At the PBEsol ΔSCF on r²SCAN+rVV10 geometries level, a surface As atom (bonded to H and 3 Ga; 0.4 Å below the adsorbate-free surface's top heavy atom) beside the adsorbed product of the step H2S → SH* + H* (H2S dissociates at a bond to H) on bare GaAs (110) substrate (coverage 0.74 per nm²) (remark: its lab check passed, but had no case like this; the product may have lower forms) shows a XPS chemical shift of As 3d5/2 from the substrate component of 0.54 eV.